DFT results

Mg3ZnHf4Co6 (Pm) by HSE06 → formation energy 0.16 eV/atom
Hf2S (dihafnium sulfide) (#194) by r2SCAN-L → formation energy -1.12 eV/atom
Na3TaS4 (sodium tetrathiotantalate) (#121) by WC (remark: doubtful: it includes the strain energy of another functional's geometry) → formation energy -1.10 eV/atom
HgCu2GeSe2Te2 (#38) by SG4 (remark: doubtful: it includes the strain energy of another functional's geometry) → formation energy -0.12 eV/atom
SeO2 (selenium(IV) oxide) (#141) by RPA@r2SCAN (remark: doubtful: it includes the strain energy of another functional's geometry) → formation energy -0.11 eV/atom; vs experiment: SeO2 (P42/mbc): formation enthalpy -231 kJ/mol, or -0.799 eV/atom (298 K)
WAu2 (P6/mmm) by PBEsol → formation energy 0.49 eV/atom
TlCuS2 (#115) by MACE-MPA-0 (machine-learned potential) → formation energy -0.22 eV/atom; vs experiment: TlCuS2 (phase not stated): formation enthalpy -98.6 kJ/mol (298 K, EMF)
ZrHfCSi (#160) by TPSS (remark: doubtful: it includes the strain energy of another functional's geometry) → formation energy -0.82 eV/atom
AgCuPt8 (#83) by PBEsol → formation energy -0.01 eV/atom
Zr3Ga (Pm-3m) by LDA → formation energy -0.40 eV/atom
Ni2Fe5Mn (#123) by PBEsol → formation energy 0.11 eV/atom
Zn6BeS7 (#160) by PET-OMat-S (machine-learned potential) → formation energy -0.83 eV/atom
Ag4MgAs2 (#166) by HSE06 (remark: doubtful: it includes the strain energy of another functional's geometry) → formation energy -0.10 eV/atom
IrPtNi3Al5 (P4mm) by PBEsol → formation energy -0.78 eV/atom
TiCu2SeTe2 (#36) by r2SCAN → formation energy -0.48 eV/atom
C16H15 (#2) by SevenNet-l3i5+D3(BJ) (machine-learned potential) → formation energy -0.09 eV/atom